Calculated properties

thermal atomic layer deposition of Ir on Ir(111) using IrCl(CO)3 and 1,3-cyclohexadiene, doses: 10 Pa for 2 s then 100 Pa for 10 s, with 5 s purges, chd: 1,3-cyclohexadiene by a mean-field microkinetic model on r²SCAN+rVV10//rev-vdW-DF2 (worse than guessing on published processes) (remark: this model missed its lab check; the model has no sink for the precursor's carbon, so any that stays limits growth; unlimited, CVD-like growth from an endless supply of gas, with solid C favoured) -> net Ir growth per cycle (300 °C) 0.18 atoms/nm², net Ir growth per cycle (400 °C) 4.4 atoms/nm²